Task: estimate the HSE06 ΔSCF on r2SCAN+rVV10 geometries result for an I atom (in HfI2; bonded to Hf) of the adsorbed product of the step O-H* + O-HfI3* → (O)2HfI2* + HI (earlier: HfI4 binds at O-H and loses I as HI) on OH-terminated m-HfO2(-111) (terminal OH: 2.3 nm⁻², bridging OH: 2.3 nm⁻²) (adsorbate coverage of 0.76 per nm²) (remark: its lab check passed, but had no case like this; the product may have lower forms).
Answer: I 3d5/2 XPS binding energy referred to the vacuum level of the surface before adsorption and calibrated to a single measured peak 624.19 eV

Q: What does PBEsol ΔSCF on r2SCAN+rVV10 geometries give for an I atom (bonded to Hf; one of 4 alike) of intact adsorbed HfI4 on 4H-SiC(0001) with each outermost Si capped by one OH (adsorbate coverage of 1.02 per nm²) (remark: its lab check passed, but had no case like this; an idealized termination)?
A: The I 3d5/2 XPS binding energy referred to the vacuum level of the surface before adsorption and calibrated to a single measured peak is 623.30 eV.

Q: What does PBEsol ΔSCF on r2SCAN+rVV10 geometries give for an I atom (bonded to 4 F, and to Cu of the surface) of intact adsorbed IF5 on bare Cu(111) (coverage 1.14 per nm²) (remark: its lab check passed, but had no case like this; partly dissociated, with a bond stretched by over 18%)?
A: The I 3d5/2 BE (vs. E_F, one-point calibration to experiment) is 622.23 eV.

Q: What does r2SCAN ΔSCF on r2SCAN+rVV10 geometries give for an I atom (bonded to Ti; accepting an H bond from N; one of 4 alike) of intact adsorbed TiI4 on β-Si3N4(0001) (6.0 NH2/nm², 6.0 NH/nm²) (adsorbate coverage of 0.67 per nm²) (remark: its lab check passed, but had no case like this; a bond of the surface opens)?
A: The I 3d5/2 XPS binding energy referred to the vacuum level of the surface before adsorption and calibrated to a single measured peak is 622.53 eV.

Task: estimate the HSE06 ΔSCF on r2SCAN+rVV10 geometries result for an I atom (bonded to Ti) of intact adsorbed TiI4 on amorphous Al2O3 with 7.2 OH per nm² (coverage 0.90 per nm²) (remark: its lab check passed, but had no case like this; one small patch, and a learned potential made the glass; the surface is metastable, as it has a lower form; partly dissociated, with a bond stretched by over 18%; a bond of the surface opens).
Answer: I 3d5/2 XPS binding energy referred to the vacuum level of the surface before adsorption and calibrated to a single measured peak 623.41 eV

Q: What does r2SCAN ΔSCF on r2SCAN+rVV10 geometries give for an I atom (bonded to Hf; one of 4 alike) of intact adsorbed HfI4 on Si(100)-(2×1), with one OH and one H on each dimer, and every OH on the same side of the row (coverage 0.85 per nm²) (remark: its lab check passed, but had no case like this)?
A: The I 3d5/2 XPS binding energy referred to the vacuum level of the surface before adsorption and calibrated to a single measured peak is 624.08 eV.

Q: What does RPBE ΔSCF on r2SCAN+rVV10 geometries give for an I atom (bonded to Si; one of 2 alike) of intact adsorbed SiI4 on bare RuAl(110) (coverage 1.00 per nm²) (remark: its lab check passed, but had no case like this; at best metastable, as a reacted form is lower; a charge-transfer final state, so the main line may lie higher)?
A: The I 3d5/2 BE (vs. E_F, one-point calibration to experiment) is 619.08 eV.

Q: What does PBEsol ΔSCF on r2SCAN+rVV10 geometries give for an I atom (in I2Si; bonded to Si, and to Ni of the surface; one of 2 alike) of reacted SiI4 (split into I2Si (on Ni and Si) and 2 × I (on Ni and Si)) on clean (010)-oriented NiSi surface (Pnma convention, b shorter than a and c) (adsorbate coverage of 0.89 per nm²) (remark: its lab check passed, but had no case like this; the thin slab distorts; the surface is metastable, as it has a lower form; other products may be lower)?
A: The I 3d5/2 BE (vs. E_F, one-point calibration to experiment) is 619.68 eV.

Q: What does PBEsol ΔSCF on r2SCAN+rVV10 geometries give for an I atom (in HfI4; bonded to Hf, and to Si of the surface) of reacted HfI4 (inserted into a surface Si-O bond) on amorphous SiO2 after drying, with 1.4 free OH/nm² and exposed, strained Si centers (adsorbate coverage of 0.69 per nm²) (remark: its lab check passed, but had no case like this; one small patch, and a learned potential made the glass; the surface is metastable, as it has a lower form; other products may be lower)?
A: The I 3d5/2 XPS binding energy referred to the vacuum level of the surface before adsorption and calibrated to a single measured peak is 626.20 eV.

Task: estimate the PBEsol ΔSCF on r2SCAN+rVV10 geometries result for an I atom (bonded to Si of the surface) of reacted SiH2I2 (split into H2ISi (on Ge and Si) and I (on Si)) on clean, dimerized Si0.5Ge0.5(100) with p(2x2) dimer buckling (adsorbate coverage of 0.82 per nm²) (remark: its lab check passed, but had no case like this; one random arrangement of the alloy; other products may be lower).
Answer: I 3d5/2 XPS binding energy referred to the vacuum level of the surface before adsorption and calibrated to a single measured peak 624.49 eV

Task: estimate the PBEsol ΔSCF on r2SCAN+rVV10 geometries result for an I atom (bonded to Si, and to Ni of the surface) of intact adsorbed SiI4 on bare NiAl(110) (coverage 1.08 per nm²) (remark: its lab check passed, but had no case like this; at best metastable, as a reacted form is lower).
Answer: I 3d5/2 BE (vs. E_F, one-point calibration to experiment) 620.18 eV

Task: estimate the PBEsol ΔSCF on r2SCAN+rVV10 geometries result for an I atom (in HfI3; bonded to Hf, and to Ir of the surface; one of 2 alike) of reacted HfI4 (split into HfI3 (on Ir and O) and I (on Ir)) on p(2×2)-O/Ir(111) (0.25 ML, fcc hollow) (adsorbate coverage of 0.98 per nm²) (remark: its lab check passed, but had no case like this; other products may be lower).
Answer: I 3d5/2 BE (vs. E_F, one-point calibration to experiment) 619.14 eV